Calculated properties

Q: What does r2SCAN+rVV10 shifted to the HSE06 gap give for C11H11NO5Zn [#4]?
A: The refractive index n_b at 589 nm is 1.64, the refractive index at 589 nm in a direction 31° from the a axis is 1.66 and the principal refractive index at 589 nm (axis inclined 17° to c) is 1.84.

Task: estimate the r2SCAN shifted to the HSE06 gap result for Be3(AsO4)2·2H2O [C2/c].
Answer: principal refractive index at 589 nm (axis inclined 45° to c) 1.61, refractive index at 589 nm in a direction 41° from the a axis 1.62 and refractive index n_b at 589 nm 1.63

Q: What does r2SCAN+rVV10 shifted to the HSE06 gap give for CsKPo [P4/nmm]?
A: The real part of the refractive index at 589 nm with the electric field perpendicular to c is 2.27 and the refractive index n in the crystallographic c direction at λ = 589 nm is 2.32.

Q: What does r2SCAN+rVV10 shifted to the HSE06 gap give for KHSe3 [#2]?
A: The refractive index at 589 nm in a direction 44° from the b axis is 1.93, the principal refractive index at 589 nm (axis inclined 46° to c) is 2.67 and the principal refractive index at 589 nm (axis inclined 44° to c) is 3.84.

Task: estimate the r2SCAN+U shifted to the HSE06 gap result for CrFeSr2O6 [#1].
Answer: principal refractive index at 589 nm (axis inclined 51° to c) 2.84, refractive index at 589 nm in a direction 52° from the b axis 2.90 and refractive index at 589 nm in a direction 46° from the b axis 3.94

Task: estimate the r2SCAN+rVV10 shifted to the HSE06 gap result for C19H14NP [P-1].
Answer: principal refractive index at 589 nm (axis inclined 8° to c) 1.81, refractive index at 589 nm nearly normal to the bc plane 1.92 and refractive index at 589 nm in a direction 23° from the b axis 2.03

Q: What does r2SCAN shifted to the HSE06 gap give for magnesite (MgCO3) [R-3c]?
A: The real part of the refractive index at 589 nm with the electric field perpendicular to c is 1.71 and the refractive index n in the crystallographic c direction at λ = 589 nm is 1.52.
When it is measured, the refractive index is 1.717 (magnesite, single crystal, at 589 nm, in the basal plane) and the refractive index is 1.515 (magnesite, single crystal, at 589 nm, along c).

Q: What does r2SCAN+U shifted to the HSE06 gap give for VP2O7 [#14]?
A: The principal refractive index at 589 nm (axis inclined 34° to c) is 1.83, the refractive index n_b at 589 nm is 1.90 and the refractive index at 589 nm in a direction 55° from the a axis is 1.96.

Q: What does r2SCAN shifted to the HSE06 gap give for MgPbTeO6 [#163]?
A: The real part of the refractive index at 589 nm with the electric field perpendicular to c is 2.29 and the refractive index n in the crystallographic c direction at λ = 589 nm is 2.31.

Task: estimate the r2SCAN+rVV10 shifted to the HSE06 gap result for HgLiNaBr4 [#74].
Answer: refractive index for 589 nm light polarised parallel to the a-axis 2.04, refractive index n_b at 589 nm 1.99 and refractive index n in the crystallographic c direction at λ = 589 nm 2.02

Task: estimate the r2SCAN shifted to the HSE06 gap result for KSrVO4 [Pnma].
Answer: refractive index for 589 nm light polarised parallel to the a-axis 1.89, refractive index n_b at 589 nm 1.87 and refractive index n in the crystallographic c direction at λ = 589 nm 1.88

Q: What does r2SCAN shifted to the HSE06 gap give for MgCaK2F6 [#123]?
A: The real part of the refractive index at 589 nm with the electric field perpendicular to c is 1.41 and the refractive index n in the crystallographic c direction at λ = 589 nm is 1.42.

Task: estimate the r2SCAN+rVV10 shifted to the HSE06 gap result for Ca2LaAgSe4 [P2/m].
Answer: refractive index at 589 nm in a direction 38° from the a axis 2.63, refractive index n_b at 589 nm 2.66 and principal refractive index at 589 nm (axis inclined 19° to c) 2.69

Q: What does r2SCAN+rVV10 shifted to the HSE06 gap give for CaLaAgSe3 [P21/m]?
A: The principal refractive index at 589 nm (axis inclined 37° to c) is 2.83, the refractive index at 589 nm in a direction 26° from the a axis is 2.87 and the refractive index n_b at 589 nm is 2.89.

Task: estimate the r2SCAN shifted to the HSE06 gap result for Y2CeLi3Se6 [#12].
Answer: n(589 nm, E ⊥ ab) 2.24, refractive index for 589 nm light polarised parallel to the a-axis 2.33 and refractive index n_b at 589 nm 2.34

Q: What does r2SCAN shifted to the HSE06 gap give for H-Ta3LiO8 [#51]?
A: The refractive index for 589 nm light polarised parallel to the a-axis is 2.10, the refractive index n_b at 589 nm is 2.30 and the refractive index n in the crystallographic c direction at λ = 589 nm is 2.12.

Task: estimate the r2SCAN shifted to the HSE06 gap result for NaNF [P21/c].
Answer: principal refractive index at 589 nm (axis inclined 11° to c) 1.31, refractive index n_b at 589 nm 1.33 and refractive index at 589 nm in a direction 17° from the a axis 1.44

Task: estimate the r2SCAN shifted to the HSE06 gap result for AuAc4LiO8 [#65].
Answer: refractive index for 589 nm light polarised parallel to the a-axis 2.14, refractive index n_b at 589 nm 1.99 and refractive index n in the crystallographic c direction at λ = 589 nm 2.14

Task: estimate the r2SCAN shifted to the HSE06 gap+SOC result for ZnIrKH6 [#149].
Answer: real part of the refractive index at 589 nm with the electric field perpendicular to c 2.03 and refractive index n in the crystallographic c direction at λ = 589 nm 1.84

Q: What does r2SCAN+rVV10 shifted to the HSE06 gap give for CsRbPbBr4 [I4mm]?
A: The real part of the refractive index at 589 nm with the electric field perpendicular to c is 2.04 and the refractive index n in the crystallographic c direction at λ = 589 nm is 1.90.

Task: estimate the r2SCAN+U shifted to the HSE06 gap result for MnDy2BaO5 [#62].
Answer: refractive index for 589 nm light polarised parallel to the a-axis 2.06, refractive index n_b at 589 nm 2.04 and refractive index n in the crystallographic c direction at λ = 589 nm 2.07

Task: estimate the r2SCAN+rVV10 shifted to the HSE06 gap result for IrGaS3 [#11].
Answer: principal refractive index at 589 nm (axis inclined 30° to c) 2.96, refractive index n_b at 589 nm 3.20 and refractive index at 589 nm in a direction 38° from the a axis 3.42

Q: What does r2SCAN shifted to the HSE06 gap give for CuAuS4 [P21/m]?
A: The refractive index at 589 nm in a direction 3° from the a axis is 3.72, the refractive index n_b at 589 nm is 4.32 and the refractive index approximately perpendicular to (001) at a wavelength of 589 nm is 5.18.

Q: What does r2SCAN shifted to the HSE06 gap+SOC give for CdPbCl4 [#12]?
A: The refractive index at 589 nm nearly normal to the bc plane is 1.98, the refractive index n_b at 589 nm is 2.06 and the principal refractive index at 589 nm (axis inclined 7° to c) is 2.11.